| Formula | Space group | System | Method | Remark | Result |
|---|---|---|---|---|---|
| niobium cobalt phosphide (NbCoP) | Pnma | (010) surface plane, thickness t = 5.4 Å | vdW-DF-cx | - | density of states within about 0.2 eV of the Fermi level 1.015 states/eV per atom |
| Cd5STe4 (11-20) | R3m | thickness t = 6.8 Å | LDA | doubtful: it includes the strain energy of another functional's geometry | surface energy 0.3 J/m2 |
| hexagonal YGaO3 | P63cm | Cd substituting for Y (site 1 of 2), 1 in 6 | AM05 | - | net spin moment of the cell 1 μB; largest spin moment on one atom 0.113 μB |
| magnesium vanadium oxide (MgV2O4) | I41/amd | Au substituting for Mg, 1/4 substitution | r2SCAN+rVV10 | not the ground state | density of states within about 0.4 eV of the Fermi level 0.446 states/eV per atom; spin polarisation near the Fermi level 99.91 %; net spin moment of the cell 15 μB; largest spin moment on one atom 1.593 μB |
| La4YLuO9 | Cm | neutral La vacancy (site 3 of 4), 30-atom cell | PBEsol | - | net spin moment of the cell 1 μB; largest spin moment on one atom 0.486 μB |
| cadmium iodide (CdI2) | P-3m1 | Te substituting for I (site 2 of 5), 1/30 substitution | PET-OMat-S+D3(BJ) (machine-learned potential) | - | substitution energy 2.0 eV |
| Au5CuSn6 | P-31m | (11-20) surface, 3.7 Å film | PBEsol | - | surface energy 0.6 J/m2 |
| CsCl-type RuAl | - | Sb substituting for Ru, 1/16 substitution | optB88-vdW | doubtful: it includes the strain energy of another functional's geometry | substitution energy 2.0 eV |
| K4PdP2S8 | P-1 | O substituting for S (site 4 of 4), 1/16 substitution | MACE-MPA-0 (machine-learned potential) | doubtful: it relaxed to a cell whose proportions differ from the given one's by over 8% | substitution energy -1.8 eV |
| Pt5InBi intermetallic | P4/mmm | Sb substituting for Bi, 1/4 substitution | AM05 | doubtful: it includes the strain energy of another functional's geometry | substitution energy -0.9 eV |
| Mg3PtAu2 intermetallic | P4/mmm | - | r2SCAN-L | - | calculated band gap 0.0 eV |
| barium calcium tin oxide (BaCaSn2O6) | Pmn21 | S substituting for O (site 1 of 4), 1/24 substitution | MS-B86bl | doubtful: it includes the strain energy of another functional's geometry | substitution energy 3.7 eV |
| Hf2ZrIn3 | Cmmm | (010) surface, 13.1 Å film | optB88-vdW | - | calculated band gap 0.0 eV |
| gold indium selenide (AuInSe2) | Fmm2 | - | HSE06 | - | calculated band gap 2.5 eV |
| beryllium silver iodide (BeAg2I4) | I-42m | (101) surface plane, thickness t = 11.2 Å | SCAN+rVV10 | - | electron affinity 3.2 eV |
| Ti2Ir2NiCuGa2 | P-4m2 | neutral Ti-on-Cu antisite, relative to the pure elements, supercell of 32 atoms | PBEsol | - | formation energy -0.7 eV |